DFT results

When CoGa₃ (P4₂/mnm) is calculated with DFT (r2SCAN), the first moment of the normalized cobalt partial phonon density of states is 232 cm⁻¹ and the first moment of the normalized gallium partial phonon density of states is 143 cm⁻¹. When RhScSi₂ (Pnma) is calculated with DFT (r2SCAN), the first moment of the normalized scandium partial phonon density of states is 221 cm⁻¹, the first moment of the normalized rhodium partial phonon density of states is 171 cm⁻¹ and the first moment of the normalized silicon partial phonon density of states is 305 cm⁻¹. We ran r2SCAN+U on B₃LaNiO₇ (Cmme) and found that its first moment of the normalized lanthanum partial phonon density of states is 130 cm⁻¹, its first moment of the normalized nickel partial phonon density of states is 246 cm⁻¹, its first moment of the normalized boron partial phonon density of states is 827 cm⁻¹ and its first moment of the normalized oxygen partial phonon density of states is 562 cm⁻¹. When AlBaBiO₄ (P2₁/m) is calculated with DFT (r2SCAN), the first moment of the normalized barium partial phonon density of states is 96 cm⁻¹, the first moment of the normalized bismuth partial phonon density of states is 108 cm⁻¹, the first moment of the normalized aluminum partial phonon density of states is 475 cm⁻¹ and the first moment of the normalized oxygen partial phonon density of states is 402 cm⁻¹. We ran DFT (r2SCAN) on HfO₈Si₂Ti (I4̄m2) and found that its first moment of the normalized hafnium partial phonon density of states is 171 cm⁻¹, its first moment of the normalized titanium partial phonon density of states is 288 cm⁻¹, its first moment of the normalized silicon partial phonon density of states is 595 cm⁻¹ and its first moment of the normalized oxygen partial phonon density of states is 510 cm⁻¹. We ran DFT (r2SCAN) on ZrMoP (P-62m) and found that its first moment of the normalized zirconium partial phonon density of states is 181 cm⁻¹, its first moment of the normalized molybdenum partial phonon density of states is 205 cm⁻¹ and its first moment of the normalized phosphorus partial phonon density of states is 327 cm⁻¹. We ran r2SCAN+rVV10 on BaErAgSe3 (Cmcm) and found that its first moment of the normalized silver partial phonon density of states is 94 cm⁻¹, its first moment of the normalized barium partial phonon density of states is 81 cm⁻¹, its first moment of the normalized erbium partial phonon density of states is 94 cm⁻¹ and its first moment of the normalized selenium partial phonon density of states is 137 cm⁻¹. We ran r2SCAN+U on CaCoO₇P₂ (P1̄) and found that its first moment of the normalized calcium partial phonon density of states is 198 cm⁻¹, its first moment of the normalized cobalt partial phonon density of states is 186 cm⁻¹, its first moment of the normalized phosphorus partial phonon density of states is 646 cm⁻¹ and its first moment of the normalized oxygen partial phonon density of states is 521 cm⁻¹. We ran r2SCAN+U on Mg14NiMnO16 (P4/mmm) and found that its first moment of the normalized magnesium partial phonon density of states is 345 cm⁻¹, its first moment of the normalized nickel partial phonon density of states is 229 cm⁻¹, its first moment of the normalized manganese partial phonon density of states is 227 cm⁻¹ and its first moment of the normalized oxygen partial phonon density of states is 441 cm⁻¹. When Ac₂O₂Se (P3̄m1) is calculated with DFT (r2SCAN), the first moment of the normalized actinium partial phonon density of states is 104 cm⁻¹, the first moment of the normalized oxygen partial phonon density of states is 325 cm⁻¹ and the first moment of the normalized selenium partial phonon density of states is 130 cm⁻¹. When S₅Sm₂U (Pnma) is calculated with DFT (r2SCAN), the first moment of the normalized samarium partial phonon density of states is 102 cm⁻¹, the first moment of the normalized uranium partial phonon density of states is 99 cm⁻¹ and the first moment of the normalized sulfur partial phonon density of states is 229 cm⁻¹. When BaSrMg2Si2 (P4mm) is calculated with DFT (r2SCAN), the mean vibrational frequency is 173 cm⁻¹, the θD (from mean phonon frequency) is 332 K, the largest gap in the phonon spectrum is 18 cm⁻¹, the energy of zero-point lattice vibrations is 32.2 meV per atom and the specific heat at constant volume at 298 K is 0.424 kJ/(kg K). We ran DFT (r2SCAN) on wurtzite GeSi and found that its first moment of the normalized germanium partial phonon density of states is 190 cm⁻¹ and its first moment of the normalized silicon partial phonon density of states is 337 cm⁻¹. When Co(H₂PO₄)₂·2H₂O (P2₁/c) is calculated with r2SCAN+U+rVV10, the first moment of the normalized cobalt partial phonon density of states is 197 cm⁻¹, the first moment of the normalized hydrogen partial phonon density of states is 1642 cm⁻¹, the first moment of the normalized phosphorus partial phonon density of states is 634 cm⁻¹ and the first moment of the normalized oxygen partial phonon density of states is 494 cm⁻¹. When FeO₆Sr₂Ta (P2₁/c) is calculated with r2SCAN+U, the first moment of the normalized strontium partial phonon density of states is 128 cm⁻¹, the first moment of the normalized iron partial phonon density of states is 254 cm⁻¹, the first moment of the normalized tantalum partial phonon density of states is 184 cm⁻¹ and the first moment of the normalized oxygen partial phonon density of states is 403 cm⁻¹. When BiSbSe₃ (Pnma) is calculated with r2SCAN+rVV10, the first moment of the normalized bismuth partial phonon density of states is 75 cm⁻¹, the first moment of the normalized antimony partial phonon density of states is 98 cm⁻¹ and the first moment of the normalized selenium partial phonon density of states is 123 cm⁻¹. We ran r2SCAN+rVV10 on chalcopyrite As₂MgSn and found that its first moment of the normalized magnesium partial phonon density of states is 244 cm⁻¹, its first moment of the normalized tin partial phonon density of states is 135 cm⁻¹ and its first moment of the normalized arsenic partial phonon density of states is 160 cm⁻¹. We ran DFT (r2SCAN) on Al₄BaO₇ (Pmn2₁) and found that its first moment of the normalized barium partial phonon density of states is 74 cm⁻¹, its first moment of the normalized aluminum partial phonon density of states is 486 cm⁻¹ and its first moment of the normalized oxygen partial phonon density of states is 486 cm⁻¹. We ran DFT (r2SCAN) on Ba₂N₃P (P1̄) and found that its first moment of the normalized barium partial phonon density of states is 97 cm⁻¹, its first moment of the normalized phosphorus partial phonon density of states is 518 cm⁻¹ and its first moment of the normalized nitrogen partial phonon density of states is 489 cm⁻¹. We ran r2SCAN+rVV10 on AsTe (P1̄) and found that its first moment of the normalized arsenic partial phonon density of states is 152 cm⁻¹ and its first moment of the normalized tellurium partial phonon density of states is 90 cm⁻¹. We ran r2SCAN+rVV10 on MgSe₄Y₂ (Fd3̄m) and found that its first moment of the normalized yttrium partial phonon density of states is 144 cm⁻¹, its first moment of the normalized magnesium partial phonon density of states is 226 cm⁻¹ and its first moment of the normalized selenium partial phonon density of states is 136 cm⁻¹. We ran r2SCAN+U on IrNiO₆Pt (P3̄1c) and found that its mean vibrational frequency is 386 cm⁻¹, its θD (from mean phonon frequency) is 741 K, its largest gap in the phonon spectrum is 113 cm⁻¹, its energy of zero-point lattice vibrations is 71.8 meV per atom and its specific heat at constant volume at 298 K is 0.304 kJ/(kg K). When Be₅Pt (F4̄3m) is calculated with DFT (r2SCAN), the first moment of the normalized platinum partial phonon density of states is 134 cm⁻¹ and the first moment of the normalized beryllium partial phonon density of states is 520 cm⁻¹. When GaIn₇P₈ (F4̄3m) is calculated with r2SCAN+rVV10, the first moment of the normalized indium partial phonon density of states is 123 cm⁻¹, the first moment of the normalized gallium partial phonon density of states is 162 cm⁻¹ and the first moment of the normalized phosphorus partial phonon density of states is 296 cm⁻¹.